Calculated properties

Formula & System & Method & Remark & Result \\
\hline
breakdown of CH2CH(C)C(CCH)CHC already adsorbed on ruthenium (10-15) into CH2CHC(CCH)CHC* and adsorbed C & - & harmonic transition-state theory on optB88-vdW//rev-vdW-DF2 & the same calculation in rev-vdW-DF2 missed its lab check on barriers & decadic logarithm of the forward rate coefficient in s⁻¹ at 200 °C 8.7; decadic logarithm of the forward rate coefficient in s⁻¹ at 300 °C 9.5; decadic logarithm of the forward rate coefficient in s⁻¹ at 400 °C 10.2; log10 of the reverse rate coefficient in s⁻¹ per surface site at 300 °C, for unit coverages of the reacting species 0.1 \\
the reaction MoO2Br2* → MoOBr2* + O* on Mo(110) precovered with 7.1 NH per nm² & 1.12 nm² cell & harmonic transition-state theory on RPBE//rev-vdW-DF2 & the layer rearranges into a higher form than its reference, and a lower one may exist; the layer has a lower arrangement that the search missed; the search may have missed a lower arrangement of the layer; may be too fast, as any rise to the separated fragments isn't counted & decadic logarithm of the forward rate coefficient in s⁻¹ at 200 °C 7.1; decadic logarithm of the forward rate coefficient in s⁻¹ at 300 °C 8.1; decadic logarithm of the forward rate coefficient in s⁻¹ at 400 °C 8.8 \\